First-principles data

Q: What does r2SCAN+U give for monoclinic thallium titanium tin oxide (Tl4TiSnO6) in P21/c?
A: The volume is 17.0 Å³/atom.

Task: estimate the full matrix elements in PBEsol, on HSE06's bands result for trigonal WBSe2S in P3m1 (carriers: holes).
Answer: hole mobility from full matrix elements 470 cm²/(V s)

Task: estimate the r2SCAN+rVV10 result for the (10-10) facet of trigonal ordered Mg0.8Cd0.2Se in P3m1.
Answer: surface energy 0.56 J/m2

In the lab, BN (zincblende, F-43m) shows a bulk modulus of 382 GPa (angle-dispersive XRD).
Task: estimate the r²SCAN result for BN in P-6m2.
Answer: bulk modulus 131 GPa

Task: estimate the HSE result for KCa3GaAl2Ge3O14 in Cm.
Answer: theoretical least direct gap 5.35 eV

Q: What does r²SCAN give for Sc3P2S in Immm?
A: The volume is 18.5 Å³/atom.

Q: What does Meep, on r2SCAN+rVV10 with the gap of HSE06 give for monoclinic BiZn4Sb7O16 in Pm?
A: The wire-grid extinction ratio at 193 nm is 33.4 dB.

Q: What does r²SCAN give for the (01-12) surface of SrIn2SnO6 in R3?
A: The surface energy is 1.20 J/m2.